Calculated properties

amorphous SiO2 film surface with an areal OH density of 4.1/nm², reaction O-H* + Ru(EtCp)2 → O-Ru(EtCp)* + EtCpH (Ru(EtCp)2 = bis(ethylcyclopentadienyl)ruthenium) at a full inhibitor layer of 1,3-dimethylimidazol-2-ylidene (bound by IMe + H* → C5H9N2*; 0.7 per nm²), supercell area 1.45 nm², p_gas = 10 Pa by transition-state theory on HSE06-D3(BJ)//r2SCAN+rVV10 (remark: not checked against measurements; one patch of a glass that a learned potential made; the product can fall back, so it assumes a further step that takes 1 s; the slab has a lower form; with estimated vibrations) -> log10(net TOF / s⁻¹) at 150 °C, without competing reactions -20.7, log10(net TOF / s⁻¹) at 250 °C, without competing reactions -17.3, log10(net TOF / s⁻¹) at 350 °C, without competing reactions -14.4
amorphous Si3N4 film surface with NH2 and NH site densities of 4.3 and 4.3 nm⁻², respectively, reaction MoO2Br2 → MoO2Br2* (in which the surface's Si-N bond parts) at a full inhibitor layer of acetylacetone (enol) (bound by Hacac + NH2* → C5H7O2* + NH3; 3.4 per nm²), less one molecule per cell,, supercell area 1.16 nm², p_gas = 10 Pa by transition-state theory on rev-vdW-DF2//r2SCAN+rVV10 (remark: not checked against measurements; an unconfirmed saddle; its edge-sharing tetrahedra may be unusually reactive; one patch of a glass that a learned potential made; the slab has a lower form; with estimated vibrations) -> log10(net TOF / s⁻¹) at 250 °C, without competing reactions -11.7, log10(net TOF / s⁻¹) at 400 °C, without competing reactions -9.2, log10(net TOF / s⁻¹) at 550 °C, without competing reactions -8.6
bare Ru(0001), reaction Ru(tmm)(CO)3 → Ru(tmm)(CO)2* + CO* (Ru(tmm)(CO)3 = tricarbonyl(trimethylenemethane)ruthenium) at a full inhibitor layer of 1-hexyne (bound by BuCCH → C6H9* + ½ H2; 6.3 per nm²), 1.57 nm² cell, gas at 10 Pa by transition-state theory on rev-vdW-DF2//r2SCAN+rVV10 (remark: not checked against measurements; from a constrained structure, not a true saddle; the final products' energy is unknown; with estimated vibrations) -> log10(net TOF / s⁻¹) at 150 °C, without competing reactions -95.2, log10(net TOF / s⁻¹) at 250 °C, without competing reactions -77.3, log10(net TOF / s⁻¹) at 350 °C, without competing reactions -65.0
amorphous HfO2 film surface with an areal OH density of 6.7/nm², reaction [C5H7O2]* + Ru(EtCp)2 → EtCp* + [C5H7O2]Ru(EtCp)* (Ru(EtCp)2 = bis(ethylcyclopentadienyl)ruthenium) at a full inhibitor layer of acetylacetone (enol) (bound by Hacac + OH* → C5H7O2* + H2O; 3.3 per nm²), supercell area 1.19 nm², p_gas = 10 Pa by transition-state theory on r2SCAN+rVV10 (remark: not checked against measurements; crowded by its periodic images; from a constrained structure, not a true saddle; one patch of a glass that a learned potential made; the final products' energy is unknown; with estimated vibrations) -> log10(net TOF / s⁻¹) at 150 °C, without competing reactions -47.6, log10(net TOF / s⁻¹) at 250 °C, without competing reactions -38.8, log10(net TOF / s⁻¹) at 350 °C, without competing reactions -32.9
bare W(110) slab, reaction [C3H8N]* + HfCp(NMe2)3 → NMe2* + [C3H8N]Hf(C5H5)(NMe2)2* (HfCp(NMe2)3 = (cyclopentadienyl)tris(dimethylamido)hafnium) at a full inhibitor layer of trimethylamine (bound by NMe3 → C3H8N* + ½ H2; 3.4 per nm²), less one molecule per cell,, supercell area 1.48 nm², p_gas = 10 Pa by transition-state theory on optB88-vdW//r2SCAN+rVV10 (remark: not checked against measurements; a product has no bond to the surface, and might desorb; with estimated vibrations) -> log10(net TOF / s⁻¹) at 150 °C, without competing reactions -25.7, log10(net TOF / s⁻¹) at 250 °C, without competing reactions -22.2, log10(net TOF / s⁻¹) at 350 °C, without competing reactions -19.7
clean TiN (100) facet, reaction Ru(dmbd)(CO)3 → Ru(CO)3* + dmbd* (Ru(dmbd)(CO)3 = tricarbonyl(2,3-dimethylbutadiene)ruthenium) at a full inhibitor layer of butanethiol (bound by BuSH → C4H9S* + ½ H2; 5.6 per nm²), supercell area 1.78 nm², p_gas = 10 Pa by transition-state theory on optB88-vdW//r2SCAN+rVV10 (remark: not checked against measurements; from a constrained structure, not a true saddle; its electronic state is in doubt; the final products' energy is unknown; the inhibitors move aside, over an unknown barrier; the reference layer relaxed to a lower form; with estimated vibrations) -> log10(net TOF / s⁻¹) at 150 °C, without competing reactions -73.8, log10(net TOF / s⁻¹) at 250 °C, without competing reactions -60.4, log10(net TOF / s⁻¹) at 350 °C, without competing reactions -51.2
amorphous Al2O3 with 7.2 OH per nm², reaction OctPO3H2 → C8H18O3P* + H* (by O-H scission; OctPO3H2 = octylphosphonic acid), 2.22 nm² cell, gas at 10 Pa by transition-state theory on r2SCAN+rVV10 (remark: this method missed its lab check on sticking probabilities; includes a surface proton's move; one patch of a glass that a learned potential made; other bonds change too; the product can fall back, so it assumes a further step that takes 1 s; the slab has a lower form) -> log10(net TOF / s⁻¹) at 150 °C, without competing reactions -2.3, log10(net TOF / s⁻¹) at 250 °C, without competing reactions -1.7, log10(net TOF / s⁻¹) at 350 °C, without competing reactions -1.3, log10(net TOF / s⁻¹) at 450 °C, without competing reactions -1.0
bare C54-TiSi2(001) slab, reaction [C6H6N]* + MoO2Cl2 → Cl* + [C6H6N]MoO2Cl* at a full inhibitor layer of aniline (bound by aniline → C6H6N* + H*; 4.5 per nm²), supercell area 1.57 nm², p_gas = 10 Pa by transition-state theory on r2SCAN+rVV10 (remark: not checked against measurements; from a constrained structure, not a true saddle; the slab has a lower form; the top may be a constrained point on the way into the layer; with estimated vibrations) -> log10(net TOF / s⁻¹) at 250 °C, without competing reactions -8.4, log10(net TOF / s⁻¹) at 400 °C, without competing reactions -6.7, log10(net TOF / s⁻¹) at 550 °C, without competing reactions -5.5
silicon (100) surface, 2×1 dimer reconstruction, with one chlorine atom on each dimer atom, reaction Ge2H6 → GeH2(GeH3)* + H* (opening one of the surface's Si-Si bonds), supercell area 1.18 nm², p_gas = 10 Pa by transition-state theory on rev-vdW-DF2//r2SCAN+rVV10 (remark: this method missed its lab check on sticking probabilities; a lower path may exist; the product can fall back, so it assumes a further step that takes 1 s; with estimated vibrations) -> log10(net TOF / s⁻¹) at 150 °C, without competing reactions -22.0, log10(net TOF / s⁻¹) at 250 °C, without competing reactions -18.5, log10(net TOF / s⁻¹) at 350 °C, without competing reactions -17.5, log10(net TOF / s⁻¹) at 450 °C, without competing reactions -16.9
amorphous MoO3 with 4.1 OH per nm² (a model of molybdenum's native oxide), reaction C6H6N* + H* → aniline at a full inhibitor layer of aniline (bound by aniline + OH* → C6H6N* + H2O; 2.7 per nm²), 1.46 nm² cell by transition-state theory on HSE06-D3(BJ)//r2SCAN+rVV10 (remark: r2SCAN+rVV10 missed its lab check on layers' densities and losses; a structure isn't fully relaxed; from a constrained structure, not a true saddle; one patch of a glass that a learned potential made; the loss may only thin the layer; with estimated vibrations) -> log10(net TOF / s⁻¹) at 150 °C, without competing reactions 2.5, log10(net TOF / s⁻¹) at 250 °C, without competing reactions 4.6, log10(net TOF / s⁻¹) at 350 °C, without competing reactions 6.0, log10(net TOF / s⁻¹) at 450 °C, without competing reactions 7.1
bare Mo(110) slab, reaction [C4H9S]* + InMe3 → Me* + [C4H9S]InMe2* (InMe3 = trimethylindium) at a full inhibitor layer of butanethiol (bound by BuSH → C4H9S* + ½ H2; 5.9 per nm²), less one molecule per cell,, supercell area 1.54 nm², p_gas = 10 Pa by transition-state theory on optB88-vdW//r2SCAN+rVV10 (remark: not checked against measurements; from a constrained structure, not a true saddle; other bonds change too; the product can fall back, so it assumes a further step that takes 1 s; the separated products may be too high; with estimated vibrations) -> log10(net TOF / s⁻¹) at 150 °C, without competing reactions -6.3, log10(net TOF / s⁻¹) at 250 °C, without competing reactions -7.9, log10(net TOF / s⁻¹) at 350 °C, without competing reactions -9.0